Simulation summary

We ran G0W0 from r2SCAN on NaSrP (P-62m, No. 189) and found that its min. E_g^dir (G0W0, r2SCAN start) is 2.48 eV and its direct QP gap minus fundamental QP gap (G_0W_0 from r2SCAN) is 0.00 eV. As measured, GaAs (F-43m) has a band gap of 1.43 eV (sphalerite, at Γ). We ran G0W0 from r2SCAN on ZB GaAs (start: r²SCAN) and found that its min. E_g^dir (G0W0, r2SCAN start) is 1.47 eV and its direct QP gap minus fundamental QP gap (G_0W_0 from r2SCAN) is 0.00 eV.